Calculated properties

rev-vdW-DF2 run on a 4-layer stack of H-MoTe2 in AbA BcB CaC AbA stacking, sites lettered from the bottom, anions in capitals (remark: not checked against measurements; sensitive to the choice of valence shells) finished: interlayer binding energy (per interface) = 22.79 meV/Å²
RPBE ΔSCF on r²SCAN+rVV10 geometries run on clean (001)-oriented C54 TiSi2 surface, surface Ti atom (bonded to H and 8 Si, and to Se of the adsorbate; level with the adsorbate-free surface's top heavy atom) beside reacted H2Se (split into HSe (on Si and Ti) and H (on Si and Ti)), areal coverage of 0.64 per square nanometer (remark: its lab check passed, but had no case like this; the thin slab distorts; the surface is metastable, as it has a lower form; other products may be lower) finished: core-level Ti 2p3/2 binding-energy shift (relative to the substrate's own line) = 0.57 eV
LAK with a full core hole on r²SCAN geometries run on glassy Ga2O3, O atom (neighbours Ga at 1.85 Å (which has 4 O), Ga at 1.87 Å (4 O), Ga at 1.95 Å (5 O); 3.12 Å from the defect) at an O vacancy (charge 0; the missing O was bonded to 3 Ga; nearest metals Ga at 1.6 Å, Ga at 1.7 Å, Ga at 1.8 Å, Ga at 3.2 Å and Ga at 3.4 Å) (remark: such values missed their lab check; a learned potential made the glass) finished: shift of the onset of the O K-edge absorption (relative to the same atom without the defect) = -0.05 eV, shift of the centroid of the O K-edge absorption (relative to the same atom without the defect) = -0.06 eV
one-shot HSE06 on r²SCAN+rVV10 orbitals and geometries run on unsupported (101) nanosheet comprising 6 cationic layers of t-Hf0.5Zr0.5O2 (P42/nmc), indexed on the 3.6 × 3.6 × 5.2 Å cell, Hf and Zr in alternate planes, clean, 2 Lu-for-Hf substitution and 1 O vacancy per surface cell of 45 Å², dopants in the middle layers (remark: not checked against measurements; the doped film is only metastable; includes a rearrangement of a face) finished: solution energy (taking up bixbyite Lu2O3 and giving off monoclinic HfO2) = -0.134 eV per Lu
LDA on r²SCAN+rVV10 geometries run on vacuum-separated ZrO2 (001) slab containing 6 cation layers and constructed from the monoclinic structure (space group P21/c), 2×1 surface cell, unpassivated surfaces, 2 Sc_Zr and 1 V_O per 54 Å² supercell, dopants in the first (outermost) cation layer (remark: not checked against measurements) finished: solution energy (taking up bixbyite Sc2O3 and giving off monoclinic ZrO2) = -0.100 eV per Sc, change on doping in the vacuum-level step (face near the dopants minus far face) = -0.68 eV
HSE06 on r²SCAN geometries run on amorphous In-Ga-Zn oxide (In:Ga:Zn = 2:3:1), O atom (bonded to 3 Ga; 3.58 Å from the defect) at interstitial H (charge +1; as a hydroxyl; nearest metals Ga at 2.3 Å, In at 2.6 Å, In at 2.7 Å, In at 2.9 Å and In at 2.9 Å) (remark: such values missed their lab check; a learned potential made the glass) finished: quadrupole coupling C_Q of ¹⁷O = 5.56 MHz
r²SCAN on r²SCAN+rVV10 geometries run on clean anatase-TiO2(101) slab, Cl atom (bonded to Cl) of intact adsorbed Cl2, areal coverage of 0.86 per square nanometer (remark: less sure, as electrons probably drifted into a level that the hole pulls down) finished: Bader charge of Cl (with the core hole, counting its charge) = 0.41 e, adsorbate's gain of Bader electrons with the core hole (which overstates the charge transfer) = 0.44
hybrid DFT (HSE06) run on a Ge dangling bond (backed by two Si and one Ge) near the interface of SiO2 on relaxed Si0.75Ge0.25(001), 0.9 Å into the Si0.75Ge0.25 from interface 1, total charge 0, reaction: Ge• + H2O → Ge-OH + H (remark: one path at one site in one model; the released atom ends up bonded, not free; an end point may not be fully relaxed; not checked against measurements) finished: forward barrier = 0.90 eV, reverse barrier = 0.70 eV, reaction energy (final less initial state) = 0.20 eV
r²SCAN ΔSCF on r²SCAN+rVV10 geometries run on Ir(111)-(2×2)-O (θ = 1/4, fcc sites), C atom (bonded to O and 3 C) of intact adsorbed tBuOH, areal coverage of 0.98 per square nanometer (remark: not checked against measurements) finished: core-level C 1s binding-energy shift (relative to C bonded to O and 3 C in gaseous tBuOH, after adding the adsorbate-free surface's work function) = -0.23 eV, initial-state part of the C 1s shift (relative to C bonded to O and 3 C in gaseous tBuOH, after adding the adsorbate-free surface's work function) = 1.66 eV, final-state (screening) part of the C 1s shift (relative to C bonded to O and 3 C in gaseous tBuOH, after adding the adsorbate-free surface's work function) = -1.89 eV
PBEsol ΔSCF on r²SCAN+rVV10 geometries run on hydroxylated α-Al2O3(0001), with 15.3 bridging OH per nm², C atom (in C4H10AlO3; bonded to 2 H, O and C) of the adsorbed product of the step O-AlEt2* + O3 → O-AlEt(CH2CH2-OOOH)* (earlier: AlEt3 monomer binds at O-H and loses Et as C2H6), coverage 0.73 per nm² (remark: not checked against measurements; the product may have lower forms) finished: core-level C 1s binding-energy shift (relative to C bonded to 3 H and C in gaseous AlEt3) = -0.02 eV
r²SCAN on HSE06 geometries run on baddeleyite (zirconium(IV) oxide), oxygen-site nitrogen next to zirconium-site yttrium (N_O–Y_Zr), charge -1, spin 1/2, on the O site with 4 Zr at a mean 2.21 Å, about C1 symmetry, nucleus: N with 3 Zr at 2.17 to 2.25 Å and 1 Y at 2.46 Å, part of the defect and with the most spin (remark: this charge is never the stable one; in a test radical the isotropic part was over 25% off the all-electron value) finished: isotropic ¹⁴N hyperfine coupling a = 39.4 MHz, axial ¹⁴N hyperfine coupling b (A∥ = a + 2b) = 35.9 MHz
PBE0-D3(BJ)//ωB97X-D3(BJ) run on post-reaction adduct of the vapor-phase protonolysis Hf(N(CH3)2)4 + HI → Hf(N(CH3)2)3I + HN(CH3)2, calculated as a singlet (remark: not checked against measurements) finished: enthalpy at 298 K relative to the separated reactants = -175.6 kJ/mol
hybrid DFT (HSE06) run on gallium mononitride, gallium-site indium next to gallium-site manganese (In_Ga–Mn_Ga), charge 0, spin 2, about Cs symmetry, nucleus: Ga with 4 N at 1.92 to 1.96 Å, 3.22 Å from the atom with the most spin, mean of 2 alike (remark: the isotropic part lacks core polarization) finished: principal ⁶⁹Ga hyperfine value (smallest in size) = 13.0 MHz, principal ⁶⁹Ga hyperfine value (middle in size) = 13.9 MHz, principal ⁶⁹Ga hyperfine value (largest in size) = 16.4 MHz
transition-state theory on HSE06-D3(BJ)//r²SCAN+rVV10 with a ωB97M-V cluster correction run on (2×1) Si0.5Ge0.5(100) with one chlorine atom chemisorbed on each atom of the surface dimers, etch step (*Ge)GeCl3 → *GeCl + GeCl2(g) (GeCl2 leaving; once the site has reacted with 2 HCl), the Ge atom with initial neighbours Cl 2.15 Å, Cl 2.15 Å, Cl 2.16 Å, Ge 2.49 Å, cleaving both its 2.15 Å and its 2.49 Å bond, 1.22 nm² slab cell (remark: r2SCAN+rVV10 missed its lab check on barriers; includes the strain of a crowded layer; one random arrangement of the alloy) finished: log10 of the rate constant of crossing the barrier in s⁻¹ (25 °C) = -4.1, log10 of the rate constant of crossing the barrier in s⁻¹ (250 °C) = 3.4, log10 of the rate constant of crossing the barrier in s⁻¹ (600 °C) = 7.4
HSE06 + transition-state theory with r²SCAN prefactors run on an O vacancy holding two H in amorphous InGaZnO4 of low density (4.75 g/cm³), mean over sites (remark: a learned potential made the glass; not checked against measurements; a larger cell would probably lower r2SCAN's barrier at some sites) finished: log10 of the lowest-barrier hop's rate per second (charge 0, from two H on metals to H2, at 100 °C) = -5.3, log10 of the lowest-barrier hop's rate per second (charge 0, from two H on metals to H2, at 250 °C) = 0.0, log10 of the lowest-barrier hop's rate per second (charge 0, from two H on metals to H2, at 400 °C) = 3.0
r²SCAN on HSE06 geometries run on β-trisilicon tetranitride, silicon-site aluminum next to a silicon antisite on the nitrogen site (Al_Si–Si_N), +1 charge state, spin-1/2, at the N site with 3 Si neighbors at an average distance of 1.73 Å, near-C1 symmetry (remark: this charge is never the stable one) finished: net spin on all the Al atoms = 0.09 electrons, net spin on all the N atoms = 0.33 electrons, net spin on all the Si atoms = 0.57 electrons
DFT-PBEsol run on hydroxylated m-HfO2(-111) (2.3 terminal OH and 2.3 μ-OH per nm²), band of the bend of OH bonded to two Hf (the higher in wavenumber of 2 such; one mode per cell) at the reacting site before the step O-H* + Ru(EtCp)(dmpd) → O-Ru(EtCp)* + Hdmpd (dmpd = 2,4-dimethylpentadienyl), 1.3 nm² supercell (remark: such values missed their lab check in r2SCAN+rVV10) finished: harmonic wavenumber = 1147 cm-1
PW6B95-D3(BJ)//ωB97X-D3(BJ) run on gas-phase reaction B(CH3)(OCH3)2 + CH3OH → B(OCH3)3 + CH4 (remark: the same calculation in ωB97M-V missed its lab check on activation energies) finished: activation enthalpy at 298 K (from separated reactants, singlet path) = 140.1 kJ/mol
PBEsol ΔSCF on r²SCAN+rVV10 geometries run on (0001) face of low quartz (α-SiO2), terminated by geminal silanols at 9.7 per nm², surface O atom (bonded to Si, and to In of the adsorbate; accepting an H bond from O; level with the adsorbate-free surface's top heavy atom) beside the adsorbed product of the step O-H* + InMe3 → O-InMe2* + CH4, areal coverage of 0.70 per square nanometer (remark: its lab check passed, but had no case like this; the product may have lower forms) finished: core-level O 1s binding energy (from the vacuum level of the adsorbate-free surface, calibrated to one measured line) = 536.38 eV, core-level O 1s binding-energy shift (relative to the substrate's own line) = -1.60 eV
r²SCAN+rVV10 run on polar orthorhombic (Pca21) ZrO2 with Ca on 6.25% of the cation sites and Mo on 6.25% of the cation sites, no applied stress, one SQS realization with cell contents Zr28Ca2Mo2O64 finished: density = 5.869 g/cm³, effective polar phonon frequency = 286 cm-1
G0W0@ωB97X-D3(BJ)//ωB97X-D3(BJ) run on gaseous BCl2(SMe), name: dichloro(methanethiolato)borane finished: binding energy of occupied level 7 (counted from the highest, with levels of like energy grouped) = 15.1 eV, binding energy of occupied level 8 (counted from the highest, with levels of like energy grouped) = 15.7 eV, binding energy of occupied level 9 (counted from the highest, with levels of like energy grouped) = 17.0 eV
PBEsol on HSE06 geometries run on hafnium zirconate [Pc, #7], oxygen-site fluorine next to zirconium-site lanthanum (F_O–La_Zr), polar orthorhombic phase, Hf and Zr in alternate (001) planes, charge -1, spin 1/2, on the O site with 1 Hf and 2 Zr at a mean 2.11 Å, about C1 symmetry, nucleus: F with 1 Zr at 2.17 Å, 1 Hf at 2.18 Å and 1 La at 2.45 Å, part of the defect, 2.17 Å from the atom with the most spin (remark: this charge is never the stable one; in a test radical the isotropic part was over 25% off the all-electron value) finished: isotropic ¹⁹F hyperfine coupling a = -6.03 MHz, axial ¹⁹F hyperfine coupling b (A∥ = a + 2b) = 9.03 MHz
transition-state theory on HSE06-D3(BJ)//r²SCAN+rVV10 run on Ge(111) surface with each topmost Ge atom bonded to one H atom, etch step (*Ge)SiF3 + HF(g) → *GeH + SiF4(g) (HF breaking the last Si-Ge back bond), 1.25 nm² supercell (remark: r2SCAN+rVV10 missed its lab check on barriers) finished: log10 of the rate of crossing the barrier in s⁻¹ (from the gas at 1 Torr, per free site, 25 °C) = -19.6, log10 of the rate of crossing the barrier in s⁻¹ (from the gas at 1 Torr, per free site, 250 °C) = -10.1, log10 of the rate of crossing the barrier in s⁻¹ (from the gas at 1 Torr, per free site, 600 °C) = -5.0, log10 of the rate constant of crossing the barrier in s⁻¹ (from the adsorbed state, 25 °C) = -13.3, log10 of the rate constant of crossing the barrier in s⁻¹ (from the adsorbed state, 250 °C) = -2.7
HSE06 ΔSCF run on pseudomorphic Si0.5Ge0.5/Si(001), Ge atom (bonded to 2 Si at 2.38 Å and 2 Ge at 2.42 to 2.44 Å; 4.4 Å from the defect's centre; 0.7 Å into the Si0.5Ge0.5 from the interface) at interstitial H (charge -1; 0.5 Å into the Si from the interface) in a stack (remark: atoms' shifts narrowly missed their lab check; one small model of the interface) finished: core-level Ge 2p binding-energy shift (relative to the mean line inside the Si0.5Ge0.5 without the defect) = -0.22 eV
DFT (r2SCAN) run on 4H-SiC [P63mc], Al on Si's site next to a vacancy of C, on the hexagonal site of C and the quasi-cubic site of Si, net spin 0 μB at charge +1 and 1 μB at charge 0, in a metastable form at charge +1 (remark: this method missed its lab check) finished: transition level above valence band (+1/0) = 1.52 eV, transition level below conduction band (+1/0) = 1.09 eV
DFT (r2SCAN) run on zinc-blende GaAs [F-43m], interstitial Pt, charge 0 (remark: such values missed their lab check, which had only other elements; one k-point can split like atoms by about 0.3 eV) finished: initial-state Ga 2p binding-energy shift from the perfect crystal (mean over 3 atoms 2.5 Å from the defect's centre) = -0.11 eV, initial-state Ga 2p binding-energy shift from the perfect crystal (one atom 3.6 Å from the defect's centre) = 0.08 eV, initial-state Ga 2p binding-energy shift from the perfect crystal (mean over 3 atoms 3.7 Å from the defect's centre) = -0.09 eV
r²SCAN+rVV10 run on bilayer of GaSe-type Ga2SSe (S-Ga-Ga-Se from the bottom) on GaS in AbbA CbbC stacking, atomic planes listed from the bottom, A/B/C for anions, layers strained to share one in-plane unit cell (remark: not checked against measurements) finished: energy relative to AbbA BaaB stacking = 2.48 meV per unit cell, interlayer spacing between the facing atomic planes = 3.164 Å, electrostatic potential step (vacuum above minus below) = 214.9 mV, interlayer shear mode of rigid layers = 15.5 cm-1, interlayer breathing mode of rigid layers = 27.3 cm-1, electron transfer from the lower layer to the upper = 0.01 ×10¹² cm⁻²
PBEsol on r²SCAN geometries run on Ta5N6 [P6_3/mcm, #193], Zn_i diffusion (remark: not checked against measurements; a lower path may be missing; may be a little too low, as the path may rely on the cell's periodic images) finished: migration barrier (within the (001) plane) = 4.12 eV, upper bound on the migration barrier (in all three dimensions) = 8.26 eV, solution energy at the highest saddle (against bulk Zn) = 6.51 eV
optB88-vdW//rev-vdW-DF2 run on N2H4 on Cl-precovered Rh(211) (5.6 Cl/nm²), 1.07 nm² surface supercell (remark: the same calculation in rev-vdW-DF2 missed its lab check on clean surfaces) finished: adsorption energy (negative if bound) = -1.92 eV, change in adsorption energy from the clean surface (positive if weaker) = -0.17 eV
G0W0@ωB97X-D3(BJ)//ωB97X-D3(BJ) run on gaseous TaOBr2, name: dibromooxotantalum (remark: not checked against measurements) finished: binding energy of occupied level 7 (counted from the highest, with levels of like energy grouped) = 12.9 eV, binding energy of occupied level 8 (counted from the highest, with levels of like energy grouped) = 13.2 eV, binding energy of occupied level 9 (counted from the highest, with levels of like energy grouped) = 13.5 eV, binding energy of occupied level 10 (counted from the highest, with levels of like energy grouped) = 13.6 eV, binding energy of occupied level 11 (counted from the highest, with levels of like energy grouped) = 24.2 eV, binding energy of occupied level 12 (counted from the highest, with levels of like energy grouped) = 28.0 eV
DFT (r2SCAN) run on Ar at the symmetric Σ7 [-111] tilt grain boundary on the (321) plane in bcc Mo, substitutional at the most compressed Mo site, one solute per 0.93 nm² (remark: this method missed its lab check) finished: segregation energy from a substitutional site in bulk Mo (negative if bound) = -1.54 eV
DFT (r2SCAN) run on Mg at the (20-21)[1-210] symmetric tilt grain boundary in hcp Ru, substituting for Ru 2.4 Å from the boundary plane, one solute atom per 0.72 nm² (remark: this method missed its lab check) finished: segregation energy from a substitutional site in bulk Ru (negative if bound) = -0.14 eV